According to r2SCAN, La2InGe (Amm2) has a formation energy of -0.79 eV/atom.
At the r2SCAN level, MgSnO2 (Ama2) shows a volume of 17.2 Å³/atom.
According to BLYP, CrIr3 (Pm-3m) has a magnetic moment of 0.30 μB/atom.
According to r2SCAN, Ta2Nb4CN5 (C2/m) has a volume of 10.7 Å³/atom.
According to r2SCAN, Sn5SiGe8 (Cm) has a density of states within about 0.4 eV of the Fermi level of 0.041 states/eV per atom and an energy of mixing from Sn3Ge4 and Si3Ge4 in the C2/m structure of 15.74 meV/atom.
According to LDA, CuSnBiTe3 (P2_1/m) (remark: doubtful: it includes the strain energy of another functional's geometry) has a formation energy of -0.10 eV/atom.
According to LDA, Sr2Ag3GaAl4 (P-4m2) has a density of states within about 0.4 eV of the Fermi level of 0.467 states/eV per atom.
According to r2SCAN+D3(BJ), LaPSe (Pnma) has a computed gap between filled and empty levels of 0.110 eV.
At the r2SCAN level, Zr2ZnIn (I4/mmm) shows a density of states within about 0.2 eV of the Fermi level of 0.713 states/eV per atom and a mean Fermi velocity of 4.289 10⁵ m/s.
At the r2SCAN level, the (001) face of IrBi2 (C2/m) (11.4 Å thick film) (remark: doubtful: it includes the strain energy of another functional's geometry) shows a surface energy of 0.53 J/m2.
At the HISS level, a neutral Cl interstitial in Cs2RhF4Cl2 (I4/mmm) (36-atom cell) shows a computed gap between filled and empty levels of 1.696 eV, a net spin moment of the cell of 3 μB and a largest spin moment on one atom of 0.752 μB.
At the HSE06 level, Ga substituting for Si in MgCu2SiS4 (I-42m) (1 in 4) (remark: doubtful: it includes the strain energy of another functional's geometry) shows a substitution energy of 1.01 eV.
At the HSE06 level, Ca2AgSi3 (Fmmm) shows a density of states within about 0.4 eV of the Fermi level of 0.144 states/eV per atom.
At the HSE06 level, a neutral Ga vacancy (site 3 of 3) in InGa2P3 (P2) (24-atom cell, from the pure elements) (remark: doubtful: it includes the strain energy of another functional's geometry) shows a formation energy of 5.15 eV.
According to r2SCAN, a niobium-on-titanium substitution (Nb_Ti) in TiIr3 (P6_3/mmc) (1-in-6 replacement) has a density of states within about 0.4 eV of the Fermi level of 0.703 states/eV per atom.
According to vdW-DF, the (10-11) face of Ir2PdSn4 (R-3m) (3.6 Å thick film) (remark: doubtful: it includes the strain energy of another functional's geometry) has a surface energy of 0.92 J/m2.
According to r2SCAN, KAgCl3 (C2/c) has a mean distance from K to its 8 nearest neighbours of 3.282 Å.
At the HSE03 level, the (100) face of TaCo2Al5 (I4/mmm) (7.8 Å thick film) shows a computed band gap of 0.00 eV.
According to r2SCAN, a neutral missing boron atom (v_B) (next to 3 As and 1 Sb) in B6P2AsSb3 (P3m1) (48 atoms/cell) (remark: doubtful: the moment doesn't fit the electron count, so bands are partly filled on this k-mesh) has a net spin moment of the cell of 1.312 μB and a largest spin moment on one atom of 0.101 μB.
At the LDA+U level, a neutral F interstitial in CsVF3 (Pm-3m) (30-atom cell) (remark: doubtful) shows a net spin moment of the cell of 0.001 μB and a largest spin moment on one atom of 2.737 μB.
At the PET-OMat-S (machine-learned potential) level, a neutral missing nitrogen atom (v_N) in willemite-II silicon nitride (in the nitrogen-rich limit, using a cell of 28 atoms) shows a formation energy of 4.51 eV.
According to SG4, the (100) surface of Au2Cu2Sn (P4/mbm) (10.4 Å film) has a density of states within about 0.2 eV of the Fermi level of 0.318 states/eV per atom.
At the r2SCAN level, Nb3C2 (R-3c) shows a formation energy of -0.66 eV/atom.
At the PBEsol level, Ag3Ga2AlSeS5 (P1) shows a hole mass (harmonic mean over directions) of 0.414 m_e and an energy of mixing from Ag3Ga2AlSe6 and Ag3Ga2AlS6 in the I-4 structure of 4.841 meV/atom.
According to HSE06, the (111) surface of Ra2Sn (Fm-3m) (19.6 Å film) has a mean distance to the nearest neighbour of 3.750 Å, a distance between the film's outermost nuclei of 17.60 Å and a shortest distance between two atoms of 3.744 Å.
At the optB88-vdW level, the (001) surface of Y6CoBr10 (P-1) (8.4 Å film) shows an ionization potential of 3.96 eV.
At the HSE06 level, BiAs7Se12 (Pm) (remark: doubtful: the cell and its end members may not have kept one structure) shows an energy of mixing from Bi2Se3 and As2Se3 in the Pnma structure of 10.33 meV/atom.
At the HSE06 level, Y3LuSi4 (Cm) shows a density of states within about 0.4 eV of the Fermi level of 0.468 states/eV per atom.
At the HISS level, the (11-20) face of ordered In0.25Ga0.5Al0.25P (P3m1) (9.8 Å thick film) shows an electron affinity of 3.66 eV.
At the HSE06 level, MnRu2Sn (Fm-3m) (remark: not the ground state; doubtful: it includes the strain energy of another functional's geometry) shows a formation energy of -0.25 eV/atom.
At the LDA level, the (110) face of PbSn2SSe2 (I4/mmm) (8.9 Å thick film) shows a computed smallest direct gap of 0.365 eV.
At the LDA level, CaLaCd2 (Fm-3m) shows a density of states within about 0.4 eV of the Fermi level of 0.672 states/eV per atom.